MnRh2Ir [I4/mmm] by r2SCAN meta-GGA => unscreened plasma frequency 4.45 eV, RMS Fermi velocity 3.54 ×10⁵ m/s, ρλ 10.8 ×10⁻¹⁶ Ω m², lowest Drude plasma frequency 2.17 eV, maximum plasma energy ħω_p 5.23 eV, figure of merit ρλ along the optimal transport axis 8.20 ×10⁻¹⁶ Ω m²
Ni₂LaAs₂ [No. 129] by r2SCAN meta-GGA => unscreened plasma frequency 3.61 eV, RMS Fermi velocity 4.76 ×10⁵ m/s, ρλ 18.9 ×10⁻¹⁶ Ω m², lowest Drude plasma frequency 2.62 eV, maximum plasma energy ħω_p 4.02 eV, figure of merit ρλ along the optimal transport axis 15.0 ×10⁻¹⁶ Ω m²
Ga₃Cu₄MgY₂ [No. 115] by r2SCAN meta-GGA => unscreened plasma frequency 5.18 eV, RMS Fermi velocity 5.48 ×10⁵ m/s, ρλ 10.9 ×10⁻¹⁶ Ω m², lowest Drude plasma frequency 4.15 eV, maximum plasma energy ħω_p 5.62 eV, figure of merit ρλ along the optimal transport axis 9.01 ×10⁻¹⁶ Ω m²
Ir₂YLaGe₄ [No. 71] by r2SCAN meta-GGA => unscreened plasma frequency 2.98 eV, RMS Fermi velocity 4.18 ×10⁵ m/s, ρλ 25.6 ×10⁻¹⁶ Ω m², lowest Drude plasma frequency 1.94 eV, maximum plasma energy ħω_p 4.30 eV, figure of merit ρλ along the optimal transport axis 13.3 ×10⁻¹⁶ Ω m²
MgPd5Pt6 [Immm] by r2SCAN meta-GGA => unscreened plasma frequency 4.39 eV, RMS Fermi velocity 2.75 ×10⁵ m/s, ρλ 8.65 ×10⁻¹⁶ Ω m², lowest Drude plasma frequency 4.10 eV, maximum plasma energy ħω_p 4.70 eV, figure of merit ρλ along the optimal transport axis 7.57 ×10⁻¹⁶ Ω m²
Ni₄Mg₄Y₃ [No. 71] by r2SCAN meta-GGA => unscreened plasma frequency 3.39 eV, RMS Fermi velocity 3.63 ×10⁵ m/s, ρλ 16.5 ×10⁻¹⁶ Ω m², lowest Drude plasma frequency 2.68 eV, maximum plasma energy ħω_p 3.98 eV, figure of merit ρλ along the optimal transport axis 12.4 ×10⁻¹⁶ Ω m²
BiPt₅Pd₂ [No. 55] by r2SCAN meta-GGA => unscreened plasma frequency 3.36 eV, RMS Fermi velocity 2.82 ×10⁵ m/s, ρλ 13.9 ×10⁻¹⁶ Ω m², lowest Drude plasma frequency 3.04 eV, maximum plasma energy ħω_p 3.61 eV, figure of merit ρλ along the optimal transport axis 13.2 ×10⁻¹⁶ Ω m²
FeScC [No. 12] by r2SCAN meta-GGA => unscreened plasma frequency 2.81 eV, RMS Fermi velocity 2.99 ×10⁵ m/s, ρλ 19.7 ×10⁻¹⁶ Ω m², lowest Drude plasma frequency 1.70 eV, maximum plasma energy ħω_p 3.69 eV, figure of merit ρλ along the optimal transport axis 12.1 ×10⁻¹⁶ Ω m²
Co₆CaSb₄ [No. 187] by r2SCAN meta-GGA => unscreened plasma frequency 3.18 eV, RMS Fermi velocity 4.21 ×10⁵ m/s, ρλ 23.7 ×10⁻¹⁶ Ω m², lowest Drude plasma frequency 2.78 eV, maximum plasma energy ħω_p 3.86 eV, figure of merit ρλ along the optimal transport axis 14.9 ×10⁻¹⁶ Ω m²
NbTi₂Zr [No. 123] by r2SCAN meta-GGA => unscreened plasma frequency 3.59 eV, RMS Fermi velocity 3.12 ×10⁵ m/s, ρλ 13.1 ×10⁻¹⁶ Ω m², lowest Drude plasma frequency 3.18 eV, maximum plasma energy ħω_p 3.78 eV, figure of merit ρλ along the optimal transport axis 11.5 ×10⁻¹⁶ Ω m²
Pt₂Ru₃V₃ [No. 47] by r2SCAN meta-GGA => unscreened plasma frequency 4.86 eV, RMS Fermi velocity 4.61 ×10⁵ m/s, ρλ 10.2 ×10⁻¹⁶ Ω m², lowest Drude plasma frequency 4.02 eV, maximum plasma energy ħω_p 5.28 eV, figure of merit ρλ along the optimal transport axis 8.77 ×10⁻¹⁶ Ω m²
YYb₂SbO₆ [No. 14] by r2SCAN meta-GGA => unscreened plasma frequency 0.48 eV, RMS Fermi velocity 0.93 ×10⁵ m/s, ρλ 349 ×10⁻¹⁶ Ω m², lowest Drude plasma frequency 0.43 eV, maximum plasma energy ħω_p 0.51 eV, figure of merit ρλ along the optimal transport axis 321 ×10⁻¹⁶ Ω m²